Computed values

* bare (110) face of tungsten, reaction [S]* + Mo(NMe2)4 → NMe2* + [S]Mo(NMe2)3* (Mo(NMe2)4 = tetrakis(dimethylamido)molybdenum) at a full inhibitor layer of butanethiol (bound by BuSH → C4H9* + S* + ½ H2; 2.7 per nm²), less one molecule per cell,, 1.48 nm² surface unit cell: r2SCAN+rVV10 (remark: not checked against measurements; from a constrained structure, not a true saddle; the top may be a constrained point on the way into the layer) apparent barrier (transition state vs. separated reactants) -0.28 eV
* amorphous SiO2 with 4.1×10¹⁴ OH/cm², reaction O-H* + RuCp2 → O-Ru(C5H5)* + CpH (RuCp2 = bis(cyclopentadienyl)ruthenium) at a full inhibitor layer of bis(dimethylamino)dimethylsilane (bound by SiMe2(NMe2)2 + H* → SiC4H12N* + C2H7N; 2.1 per nm²), less one molecule per cell,, 1.45 nm² surface unit cell: ωB97M-V//r2SCAN+rVV10 (remark: not checked against measurements; one patch of a glass that a learned potential made; the reference layer relaxed to a lower form; the slab has a lower form) apparent barrier (transition state vs. separated reactants) 1.76 eV, barrier height measured from the adsorbed state 2.57 eV, transition-state destabilization by the inhibitor (positive if raised), inhibited minus uninhibited surface at their respective best sites 0.95 eV, reaction energy from the separated reactants to the adsorbed products 0.89 eV, energy of the separated products relative to the separated reactants 2.05 eV
* bare (111) face of copper, reaction HfCp(NMe2)3 → Hf(C5H5)(NMe2)2* + NMe2* (HfCp(NMe2)3 = (cyclopentadienyl)tris(dimethylamido)hafnium) at a full inhibitor layer of iodoethane (bound by EtI → C2H5* + I*; 2.7 per nm²), 1.48 nm² surface unit cell: rev-vdW-DF2//r2SCAN+rVV10 (remark: not checked against measurements; a structure isn't fully relaxed; from a constrained structure, not a true saddle; the inhibitors move aside, over an unknown barrier) apparent barrier (transition state vs. separated reactants) 1.32 eV, barrier height measured from the adsorbed state 2.02 eV, transition-state destabilization by the inhibitor (positive if raised), inhibited minus uninhibited surface at their respective best sites 1.52 eV
* a-Si3N4 slab terminated by NH2 (4.3 nm⁻²) and NH (4.3 nm⁻²), reaction Mo(CO)6 → Mo(CO)5* + CO at a full inhibitor layer of benzenethiol (bound by PhSH + NH2* → C6H5S* + NH3; 3.4 per nm²), less one molecule per cell,, 1.16 nm² surface unit cell: HSE06-D3(BJ)//r2SCAN+rVV10 (remark: not checked against measurements; an unconfirmed saddle; its edge-sharing tetrahedra may be unusually reactive; one patch of a glass that a learned potential made; the slab has a lower form) apparent barrier (transition state vs. separated reactants) 0.90 eV, barrier height measured from the adsorbed state 1.46 eV, transition-state destabilization by the inhibitor (positive if raised), inhibited minus uninhibited surface at their respective best sites 0.42 eV
* bare (0001) face of cobalt, reaction MoO2Cl2 → MoOCl2* + O* at a full inhibitor layer of acetylacetone (enol) (bound by Hacac → C5H7O2* + ½ H2; 2.7 per nm²), less one molecule per cell,, 1.47 nm² surface unit cell: rev-vdW-DF2//r2SCAN+rVV10 (remark: not checked against measurements; from a constrained structure, not a true saddle) apparent barrier (transition state vs. separated reactants) -1.51 eV, barrier height measured from the adsorbed state 0.53 eV, transition-state destabilization by the inhibitor (positive if raised), inhibited minus uninhibited surface at their respective best sites -0.04 eV
* bare (0001) face of ruthenium, reaction Hf(NEtMe)4 → Hf(NEtMe)3* + NEtMe* (Hf(NEtMe)4 = tetrakis(ethylmethylamido)hafnium) at a full inhibitor layer of butylphosphonic acid (bound by BuPO3H2 → PC4H10O3* + ½ H2; 5.7 per nm²), less one molecule per cell,, 1.57 nm² surface unit cell: r2SCAN+rVV10 (remark: not checked against measurements; a surface atom is drawn up, over an unknown barrier; from a constrained structure, not a true saddle; the reference layer relaxed to a lower form) apparent barrier (transition state vs. separated reactants) 6.10 eV, barrier height measured from the adsorbed state 6.78 eV, transition-state destabilization by the inhibitor (positive if raised), inhibited minus uninhibited surface at their respective best sites 9.18 eV
* bare TiN(100) surface, reaction Ru(chd)(CO)3 → Ru(chd)(CO)2* + CO* (Ru(chd)(CO)3 = tricarbonyl(1,3-cyclohexadiene)ruthenium) at a full inhibitor layer of acetic acid (bound by AcOH → C2H3O2* + ½ H2; 5.6 per nm²), 1.78 nm² surface unit cell: r2SCAN+rVV10 (remark: not checked against measurements; from a constrained structure, not a true saddle) apparent barrier (transition state vs. separated reactants) 3.16 eV, transition-state destabilization by the inhibitor (positive if raised), inhibited minus uninhibited surface at their respective best sites 4.09 eV
* amorphous HfO2 with 6.7×10¹⁴ OH/cm², reaction [C4H9S]* + Hf(OtBu)4 → OtBu* + [C4H9S]Hf(OtBu)3 (Hf(OtBu)4 = tetrakis(tert-butoxo)hafnium) at a full inhibitor layer of butanethiol (bound by BuSH + OH* → C4H9S* + H2O; 3.3 per nm²), 1.19 nm² surface unit cell: r2SCAN+rVV10 (remark: not checked against measurements; from a constrained structure, not a true saddle; one patch of a glass that a learned potential made) apparent barrier (transition state vs. separated reactants) 0.80 eV
* PSG with a 1:8 P:Si atomic ratio (modeled as Si32P4O74), reaction P=O + HF → P(F)-OH of one molecule with one P=O bond, for a typical P=O bond of 1.45 Å, d(P–O) = 1.45, 1.55, 1.55, 1.59 Å at the attacked P, doubly bonded O coordinated to 1 P: rev-vdW-DF2 on r2SCAN+rVV10 geometries (remark: barely checked against measurements; the glass is a bond-switching model; probably about 0.2 eV too low, to judge by coupled cluster on molecules) transition state energy ETS (referenced to the free gas and pristine glass) 0.56 eV, ETS − E(lowest state of the molecule beside the bond) 1.21 eV
* amorphous Al2O3 with 7.2×10¹⁴ OH/cm², reaction O-H* + AlMe2(OiPr) → O-AlMe(OiPr)* + CH4 (AlMe2(OiPr) = isopropoxodimethylaluminium) at a full inhibitor layer of bis(dimethylamino)dimethylsilane (bound by SiMe2(NMe2)2 + H* → SiC4H12N* + C2H7N; 1.8 per nm²), 1.11 nm² surface unit cell: HSE06-D3(BJ)//r2SCAN+rVV10 (remark: not checked against measurements; one patch of a glass that a learned potential made; the slab has a lower form) apparent barrier (transition state vs. separated reactants) -0.89 eV, barrier height measured from the adsorbed state 1.03 eV, transition-state destabilization by the inhibitor (positive if raised), inhibited minus uninhibited surface at their respective best sites 1.00 eV, reaction energy from the separated reactants to the adsorbed products -2.79 eV, energy of the separated products relative to the separated reactants -2.51 eV
* amorphous SiN:H containing 20 at.% hydrogen (modeled as Si44N62H26), reaction Si-N + H2S → Si-SH + H-N of one molecule with one Si-N bond, averaged over 3 representative bonds: PBE0-D3(BJ) on r2SCAN+rVV10 geometries (remark: barely checked against measurements; the glass is a bond-switching model; probably about 0.2 eV too low, to judge by coupled cluster on molecules; many such bonds gave no path; at some sites the attacked bond doesn't fully break; at some sites it includes a lasting rearrangement of the glass; at some sites a higher saddle may lie on the way) transition state energy ETS (referenced to the free gas and pristine glass) 2.47 eV
* bare Mo(110), reaction [C4H9S]* + Mo(NMe2)4 → NMe2* + [C4H9S]Mo(NMe2)3 (Mo(NMe2)4 = tetrakis(dimethylamido)molybdenum) at a full inhibitor layer of butanethiol (bound by BuSH → C4H9S* + ½ H2; 5.9 per nm²), less one molecule per cell,, 1.54 nm² cell: rev-vdW-DF2//r2SCAN+rVV10 (remark: not checked against measurements; from a constrained structure, not a true saddle; its electronic state is in doubt) apparent barrier (transition state vs. separated reactants) 6.31 eV, barrier height measured from the adsorbed state 6.85 eV
* a-SiCN:H with 21 at.% H (modeled as Si46N32C26H28), reaction Si-C + H2O → Si-OH + H-C of one molecule with one Si-C bond, one site picked for a low-lying TS, d(Si–C) = 1.92 Å, attacked Si bound to 2 N + 2 C, leaving C to 1 H + 3 Si, ∠Si–C–X = 84°, 111°, 113°: r2SCAN+rVV10 (remark: barely checked against measurements; the glass is a bond-switching model; other bonds change too; this glass's gap and easiest reactions may be those of defects; probably about 0.2 eV too low, to judge by coupled cluster on molecules; the highest of 2 saddles; a higher saddle may lie on the way; counted from a lower form of the glass) transition state energy ETS (referenced to the free gas and pristine glass) 0.45 eV
* amorphous CaMgSi2O6, reaction Mg-O + H2O → Mg-OH + H-O of one molecule with one Mg-O bond, lowest found in a search over such bonds: r2SCAN on r2SCAN+rVV10 geometries (remark: barely checked against measurements; a learned potential made the glass; probably about 0.2 eV too low, to judge by coupled cluster on molecules; the search is unsure in glasses with a metal; the molecule may have easier ways to react; the attacked bond doesn't fully break; includes a lasting rearrangement of the glass) transition state energy ETS (referenced to the free gas and pristine glass) -0.71 eV
* organosilicate glass (SiCOH) with CH3/Si = 1/3 (Si30C10O55H30 model), reaction Si-CH3 + H2O → Si-OH + CH4 of one molecule with one Si-CH3 bond, at one 1.83 Å bond picked as typical, with the attacked Si bonded to O at 1.61, O at 1.62, O at 1.64 and C at 1.83 Å, and the leaving C to 3 H and 1 Si at angles of 110°, 111° and 112° to the bond: rev-vdW-DF2 on r2SCAN+rVV10 geometries (remark: barely checked against measurements; the glass is a bond-switching model; probably about 0.2 eV too low, to judge by coupled cluster on molecules) transition state energy ETS (referenced to the free gas and pristine glass) 1.73 eV, ETS − E(lowest state of the molecule beside the bond) 1.99 eV
* silicon-rich amorphous SiN:H containing 13 at.% hydrogen (modeled as Si52N56H16), reaction Si-Si + H2O → Si-OH + H-Si of one molecule with one Si-Si bond, one typical bond, r = 2.5 Å, attacked Si with CN_N = 3 and CN_Si = 1, leaving Si with CN_N = 3 and CN_Si = 1, leaving-atom angles to the bond 81°/109°/133°: r2SCAN+rVV10 (remark: barely checked against measurements; the glass is a bond-switching model; probably about 0.2 eV too low, to judge by coupled cluster on molecules; the attacked bond doesn't fully break) transition state energy ETS (referenced to the free gas and pristine glass) 1.47 eV, ETS − E(lowest state of the molecule beside the bond) 2.20 eV
* non-crystalline Hf2Si2O5N2, reaction Hf-N + H2O → Hf-OH + H-N of one molecule with one Hf-N bond, one typical site, bond length 2.12 Å, attacked Hf bound to 3 O and 2 N, leaving N bound to 1 Si and 2 Hf with angles of 99° and 135° to that bond: r2SCAN on r2SCAN+rVV10 geometries (remark: barely checked against measurements; a learned potential made the glass; probably about 0.2 eV too low, to judge by coupled cluster on molecules; the search is unsure in glasses with a metal; the attacked bond doesn't fully break) transition state energy ETS (referenced to the free gas and pristine glass) 0.89 eV, ETS − E(lowest state of the molecule beside the bond) 0.43 eV
* amorphous TiO2 with 4.1 OH per nm², reaction O-[C5H13O2Si]* + MoCl5 → O-MoCl4* + [C5H13O2Si]Cl at a full inhibitor layer of trimethoxy(propyl)silane (bound by Si(nPr)(OMe)3 + H* → SiC5H13O2* + CH4O; 2.0 per nm²), 1.46 nm² cell: optB88-vdW//r2SCAN+rVV10 (remark: not checked against measurements; an unconfirmed saddle; one patch of a glass that a learned potential made) apparent barrier (transition state vs. separated reactants) 0.55 eV, barrier height measured from the adsorbed state 1.52 eV
* bare Pt(111), reaction MoCl5 → MoCl4* + Cl* at a full inhibitor layer of 3-hexyne (bound by hexyne → C6H9* + ½ H2; 3.0 per nm²), less one molecule per cell,, 1.67 nm² cell: rev-vdW-DF2//r2SCAN+rVV10 (remark: not checked against measurements; an unconfirmed saddle) apparent barrier (transition state vs. separated reactants) -0.84 eV, barrier height measured from the adsorbed state 0.69 eV, transition-state destabilization by the inhibitor (positive if raised), inhibited minus uninhibited surface at their respective best sites 1.51 eV
* native copper oxide modeled as Cu2O(100) with 5.6 bridging OH nm⁻², reaction MoOF4 → MoOF3* + F*, 1.43 nm² surface unit cell: HSE06-D3(BJ)//r2SCAN+rVV10 (remark: r2SCAN+rVV10 missed its lab check on barriers; a lower path may exist) apparent barrier (transition state vs. separated reactants) -0.46 eV
* hydrogenated amorphous silicon, with 10% H (modelled as H12Si108), reaction Si-H + H2 → Si-H + H2 of one molecule with one Si-H bond, at one 1.5 Å bond picked for a low transition state, with the attacked Si bonded to 1 H and 3 Si, and the leaving H to 1 Si: rev-vdW-DF2 on r2SCAN+rVV10 geometries (remark: barely checked against measurements; a learned potential made the glass; other bonds change too; some cells of the glass have a lower form; probably about 0.2 eV too low, to judge by coupled cluster on molecules; the highest of 2 saddles; a higher saddle may lie on the way) transition state energy ETS (referenced to the free gas and pristine glass) 1.92 eV
* amorphous MoO3 with 4.1 OH per nm² (a model of molybdenum's native oxide), reaction [C6H6N]* + MoCl5 → Cl* + [C6H6N]MoCl4 at a full inhibitor layer of aniline (bound by aniline + OH* → C6H6N* + H2O; 2.7 per nm²), 1.46 nm² cell: HSE06-D3(BJ)//r2SCAN+rVV10 (remark: not checked against measurements; from a constrained structure, not a true saddle; one patch of a glass that a learned potential made) apparent barrier (transition state vs. separated reactants) 1.00 eV, barrier height measured from the adsorbed state 2.25 eV
* porous OSG (SiCOH) network of composition Si27C18O45H54 with three Si atoms for every two methyl groups, reaction Si-O + HCl → Si-Cl + H-O of one molecule with one Si-O bond, search over bonds of this kind, lowest result: rev-vdW-DF2 on r2SCAN+rVV10 geometries (remark: barely checked against measurements; the glass is a bond-switching model; probably about 0.2 eV too low, to judge by coupled cluster on molecules; a higher saddle may lie on the way) transition state energy ETS (referenced to the free gas and pristine glass) 0.85 eV